According to DFT-r2SCAN, ScNiZn4 [P-6m2] has an electrical resistivity at 300 K of 34.6 μΩ·cm.
At the HSEsol level, MoAl [P4/mmm] (remark: without LO-TO splitting) shows a top zone-centre optical mode of 355 cm^-1.